HISS gives the near-interfacial N_Ge defect with H incorporated in GeO2-on-Ge(001) (4.0 Å deep in Ge, measured from interface 1) (remark: one site in one model; shallow levels aren't counted) a stable charge state at the Ge VBM of 0.00 e and a thermodynamically stable charge state for E_F at the Ge CBM of -2 e.